DFT results

r2SCAN gives an O atom (bonded to 2 Ga and 1 Zn at 1.86 to 1.94 Å) in a-InGaZnO<sub>4</sub> (cooling rate 270 K/ps) (no defects, quench #2) (remark: such values missed their lab check; a learned potential made the glass) a quadrupole coupling C_Q of ¹⁷O of 5.36 MHz and a field-gradient asymmetry η of 0.32.